Computed values

Q: What does optB88-vdW//rev-vdW-DF2 give for the dissociation of AlH(CH3)2* into Al(CH3)2* and H* on the Al-terminated θ-CuAl2(001) surface precovered with 9.6 Cl atoms/nm² (supercell area of 1.46 nm²) (remark: the same calculation in rev-vdW-DF2 missed its lab check on clean surfaces' barriers; the layer has a lower arrangement that the search missed; the surface itself rearranges; the layer rearranges into a higher form than its reference, and a lower one may exist; may include a further rebuilding of the surface; any barrier to entering the layer is left out)?
A: The saddle-point energy with respect to the gaseous reactant is -1.22 eV.

Task: estimate the rev-vdW-DF2//r2SCAN+rVV10 result for the reaction 1/2 N2(g) → N(surface) on N/Mo(211) with 16.5 N atoms nm⁻² adsorbed on the originally clean surface (0.97 nm² supercell) (remark: r2SCAN+rVV10 missed its lab check; a rebuilt layer, which a real surface needn't reach; its electronic state is in doubt; r2SCAN+rVV10's magnetism here may be an artefact).
Answer: cumulative average reaction energy up to this coverage, starting from zero -1.29 eV and mean ΔE_rxn from 12.4 nm⁻² up to this coverage -0.67 eV

Q: What does TASK give for a Ga vacancy near the interface of SiO2 on polar Al0.25Ga0.75N (0.8 Å into the Al0.25Ga0.75N from interface 1, the metal face, (0001), of Al0.25Ga0.75N against SiO2, at a site bonded to 3 N + 1 O) (remark: one site in one model; shallow levels aren't counted; the defect moves or rebonds away from this site; includes a wider rearrangement of the stack)?
A: The preferred charge state in the p-type limit (Fermi level at the Al0.25Ga0.75N VBM) is 3 e and the thermodynamically stable charge state at EF = E_CBM in Al0.25Ga0.75N is -3 e.

Task: estimate the DFT-r2SCAN result for an unsupported (10-11) film with a thickness of 1.9 nm, made of hexagonal rhenium (P6_3/mmc, No. 194) (18 atomic layers, both surfaces Re-terminated and cleaved 0.35 Å above the next layer, T = 300 K, transport along [1-210]) (remark: not checked against measurements).
Answer: Sharvin conductance per unit width 23.2 G₀/nm, conductance per unit cross-section in the ballistic limit 0.948 ×10¹⁵ S/m², specific ballistic conductance (G/A) divided by its bulk value 0.853 and conductivity normalised by its bulk value at the same constant τ 0.628